Calculations on a sheet of TaSiTe (P4/nmm) (3 layers) with HSE06+D3(BJ) yield a work function φ of 4.3 eV.
Calculations on the (001) surface of TaNb3O8 (Immm) (3.5 Å film) with optPBE-vdW yield a work function φ of 5.6 eV.
Calculations on a (100) slab of Ru-Rh-Al compound Ru3RhAl4 (I4/mmm) (thickness t = 6.3 Å) with HISS yield a work function φ of 4.8 eV.
Calculations on a (100)-oriented film of Fe-Ir-Pt compound FeIr2Pt (~8 Å thick) with DFT (PBEsol) yield a work function φ of 5.3 eV.
Calculations on a (110) slab of Nb2WCrC2 (niobium tungsten chromium carbide) (P4mm) (thickness t = 6.7 Å) with HSE06 hybrid DFT yield a work function φ of 4.5 eV.
Calculations on the (11-20) hexagonal Ta2N surface (P-31m) (thickness t = 10.5 Å) with N12 yield a work function φ of 3.5 eV.
Calculations on a (101)-oriented film of Ti-Mo-Co compound Ti3MoCo2 (thickness ≈ 9 Å, indexed as {310} in the underlying cubic cell) with r2SCAN meta-GGA yield a work function φ of 4.2 eV.
Calculations on the (110) surface of Hf2TaAu (P4/mmm) (4.7 Å film) with SG4 yield a work function φ of 4.0 eV.
With r²SCAN+SOC, we obtain for a (100) slab of Sc-W compound ScW (P4/nmm) (thickness t = 11.2 Å) a work function φ of 3.5 eV.
With r²SCAN+D3(BJ)-ATM, we obtain for a (010) slab of Sc-Cu compound Sc3Cu (Pnma) (thickness t = 13.0 Å) a work function φ of 3.2 eV.
Calculations on a (001) slab of Nb-Ru compound Nb3Ru (Cmcm) (thickness t = 9.0 Å) with MS-B86bl yield a work function φ of 4.2 eV.
Calculations on a (10-10) slab of Y-Ni-Zn-Al compound Y3NiZn2Al3 (P-62m) (thickness t = 6.0 Å) with BLYP yield a work function φ of 2.1 eV.